First-principles data

Q: What does r2SCAN meta-GGA give for TiVC2 in #123 (remark: doubtful: it includes the strain energy of another functional's geometry)?
A: The energy relative to the R-3m order is 26.02 meV/atom.

Task: estimate the AM05 result for Li2PdIn in #216.
Answer: density of states within about 0.2 eV of the Fermi level 0.369 states/eV per atom and mean Fermi velocity 8.872 10⁵ m/s

Q: What does DFT (PBEsol) give for ε-ZrH2 (at 8 gigapascals)?
A: The density of states within about 0.2 eV of the Fermi level is 0.166 states/eV per atom, the Drude plasma energy (mean over directions) is 3.961 eV, the Drude plasma energy (in the basal plane) is 3.896 eV, the Drude plasma energy (along c) is 4.089 eV, the resistivity times mean free path, ρλ (mean over directions) is 19.07 10⁻¹⁶ Ω m² and the resistivity times mean free path, ρλ (in the basal plane) is 19.71 10⁻¹⁶ Ω m².

Q: What does r2SCAN meta-GGA give for a free-standing 2D crystal of GaSnSbS4?
A: The mean electron mass is 0.56 m_e.

Task: estimate the PET-OMAD-S (machine-learned potential) result for LaSnAlTiO6 in #216 (under uniaxial strain of -1.2% in the [001] direction).
Answer: energy relative to the unstrained cell 1.363 meV/atom and uniaxial stress, positive in tension -3.197 GPa

Q: What does PW91 give for a sheet of Bi2Br3I3 (+4.8% uniaxial strain in its plane, at right angles to a shortest lattice vector, other dimensions held) (remark: doubtful)?
A: The ionization energy is 6.87 eV.

Q: What does MEAM (force field) give for tetrataenite (NiFe) ((110) biaxial strain, ε = +1%)?
A: The energy relative to the unstrained cell is 1.444 meV/atom and the mean in-plane stress, positive in tension is 2.001 GPa.

Q: What does r2SCAN meta-GGA give for SrSnS3 in #62?
A: The calculated smallest direct gap is 1.018 eV.

Q: What does SevenNet-0+D3(BJ) (machine-learned potential) give for ZnSnO2 in #99 (remark: doubtful: it relaxed to a cell whose proportions differ from the given one's by over 8%)?
A: The elastic constant C11 is 82.10 GPa, the elastic constant C12 is 61.22 GPa, the elastic constant C13 is 8.38 GPa, the elastic constant C33 is 34.28 GPa and the elastic constant C44 is -3.62 GPa.

Task: estimate the GLLB-SC result for zinc-blende HfC in F-43m (remark: doubtful).
Answer: hole mass (harmonic mean over directions) 0.777 m_e

Task: estimate the DFT (PBE) result for a sheet of AgInI2 (-1.6% uniaxial strain along a shortest lattice vector) (remark: doubtful).
Answer: hole mass (harmonic mean over directions) 0.855 m_e

Task: estimate the DFT (PBEsol) result for Be2NiZnAl2 in #6 (at 12 gigapascals).
Answer: density of states within about 0.4 eV of the Fermi level 0.303 states/eV per atom

Q: What does DFT (PBE) give for TaNbC2 in R-3m?
A: The energy of formation is -0.64 eV/atom.

Task: estimate the r2SCAN meta-GGA result for AgCu2Sn in #6 (under uniaxial strain of +1.6% in the [010] direction).
Answer: density of states within about 0.2 eV of the Fermi level 0.235 states/eV per atom, energy relative to the unstrained cell 1.165 meV/atom and uniaxial stress, positive in tension 1.224 GPa

Q: What does PET-OMAD-S+D3(BJ) (machine-learned potential) give for a free-standing 2D crystal of NbWReS6 (under an in-plane biaxial strain of +3.6%)?
A: The energy relative to the unstrained cell is 33.96 meV/atom and the mean in-plane stress, positive in tension is 4.975 N/m.

Task: estimate the DFT (PBE) result for rock-salt RbF in #225.
Answer: calculated band gap 5.51 eV
Experimentally, it has a band gap of 10.3 eV (NaCl structure).